{"compound": "Ir₃La₂Si₃", "space_group": "I4̄m2, #119", "method": "GGA-PBE", "shear modulus [GPa]": 53.1, "elastic modulus (E) [GPa]": 142}
{"compound": "NaSbSe₂", "space_group": "Cc, #9", "method": "r2SCAN meta-GGA", "r2SCAN-calculated ε_inf": 8.01}
{"compound": "Fe₆ScSn₆", "space_group": "P6/mmm, #191", "method": "GGA-PBE", "formation energy [eV/atom]": -0.1}
{"compound": "Ba₅CdSn₃", "space_group": "P6₃/mcm, #193", "method": "r2SCAN meta-GGA", "atomic volume [Å³ per atom]": 40}
{"compound": "MnPd₃Si₄Y₂", "space_group": "P4̄m2, #115", "method": "r2SCAN meta-GGA", "ρ_calc [g/cm³]": 6.50, "E_compound − E_competing phases [meV/atom]": -6, "crystal binding energy relative to isolated atoms [eV/atom]": 5.14, "D(EF) [per eV per atom]": 0.40}
{"compound": "AgCl₅Cs₂Mn", "space_group": "Pmn2₁, #31", "method": "a study of an altermagnet's splitting in HSE06 (with r²SCAN's k-mesh correction)", "mean altermagnetic spin-splitting energy calculated with the HSE06 hybrid functional [eV]": 0.053}
{"compound": "CdCl₃Rb", "space_group": "Pnma, #62", "method": "r²SCAN+rVV10", "net magnetic moment μ [μ_B/atom]": 0.0}
{"compound": "C₄N₄O₄Sr₂", "space_group": "P1, #1", "method": "r²SCAN+rVV10", "net magnetic moment μ [μ_B/atom]": 0.0}
{"compound": "Hf₂LaNaS₆", "space_group": "C2/m, #12", "method": "HSE06 hybrid DFT", "theoretical band-gap energy [eV]": 2.8}
{"compound": "PtSi₃Sr", "space_group": "I4mm, #107", "method": "r2SCAN meta-GGA", "atomic volume [Å³ per atom]": 18}
{"compound": "TaVFe6", "space_group": "P4/mmm", "method": "r2SCAN meta-GGA", "theoretical band-gap energy [eV]": 0.0}
{"compound": "CLa₂O₅", "space_group": "C2, #5", "method": "r²SCAN+rVV10", "formation energy [eV/atom]": -3.0}
{"compound": "CeNiCl6", "space_group": "R-3", "method": "r²SCAN+U", "remark": "the magnetic order is undecided", "maximum on-site magnetic moment [μB]": 1.69, "magnetization [T]": 0.12, "E(lowest non-FM order) − E(FM) [meV per magnetic atom]": 0.0}
{"compound": "Li₃RbS₄Ti", "space_group": "P4̄3m, #215", "method": "r²SCANh", "theoretical minimum direct energy gap [eV]": 4.09, "ρ_calc [g/cm³]": 1.96, "E_compound − E_competing phases [meV/atom]": 30}
{"compound": "Co₃Fe₂Mn", "space_group": "P6̄2m, #189", "method": "r2SCAN meta-GGA", "maximum on-site magnetic moment [μB]": 3.65, "magnetization [T]": 0.97, "magnitude of the spin polarisation P at the Fermi energy [%]": 36, "E(lowest non-FM order) − E(FM) [meV per magnetic atom]": -27}
{"compound": "Lu₃S₄", "space_group": "Pm3̄m, #221", "method": "GGA-PBE", "net magnetic moment μ [μ_B/atom]": 0.0}